Computed values

1. ScBiSe3 in Cm: HSE06+D3(BJ) calculated band gap 1.66 eV
2. CaLa3In12 in P4/mmm, neutral indium monovacancy (site 1 of 5), 32-atom supercell: SOGGA N(E) within ~0.4 eV of EF 0.514 states/eV per atom
3. TaNbC2 in P-6m2, nitrogen atom occupying a carbon lattice site (next to 3 Nb and 2 Ta), 1-in-16 replacement: HISS (remark: doubtful) N(E) within ~0.4 eV of EF 0.309 states/eV per atom
4. FeCoNi3 in Cmcm: BEEF-vdW N(E) within ~0.2 eV of EF 0.909 states/eV per atom, DOS spin polarization near EF -68.14 %, largest single-site spin moment (m_max) 2.713 μ_B
5. WMo2Si6(001) surface in Fmmm, 13.6 Å thick: r2SCAN workfunction 4.10 eV
6. Hf4C3(11-20) surface in R-3m, 6.5 Å thick: r2SCAN average nearest-neighbor distance 2.145 angstrom, film thickness (nucleus to nucleus) 4.786 angstrom, minimum interatomic distance 2.096 angstrom
7. Tl2PbHfS4 in C2/c, neutral Hf interstitial, 32-atom cell: HSE06 calculated largest energy gap near the Fermi level 0.767 eV, calculated energy separation between the highest filled and lowest empty states 0.134 eV
8. Rh3Pt7 in C2/m: PBEsol incompressibility 291 GPa
9. AuAg2S2 in I4/mmm, (101) surface, 10.8 Å film: vdW-DF-C09 (remark: doubtful: it includes the strain energy of another functional's geometry) specific surface energy 0.60 J/m^2
10. YTaAl in P4/nmm, (100) surface, 8.1 Å film: r2SCAN specific surface energy 1.70 J/m^2
11. Pd10Pb2BiSb in I4/mmm: r2SCAN ΔEf -0.30 eV per atom
12. Pt4NiAu in P4/mmm: PBEsol elastic modulus C33 288.8 GPa, elastic modulus C44 80.50 GPa, largest single-site spin moment (m_max) 0.686 μ_B, Poisson's ratio (Voigt–Reuss–Hill average) 0.376, longitudinal sound speed in the polycrystalline material 4.172 km s⁻¹, isotropic aggregate VS 1.858 km s⁻¹